Computed values

Crystal; Space group; System; Functional; Remark; Classical capture barrier from the configuration-coordinate curves (hole capture at charge -4) [eV]
o-HfO₂; Pca2₁; hafnium monovacancy, spin magnetic moments of 1 and 0 μB in charge states -3 and -4, respectively, metastable in charge state -4; r2SCAN; "one charge is never the lowest (negative U); from an extrapolated curve; such barriers missed their lab check, and real ones can be far lower"; 0.09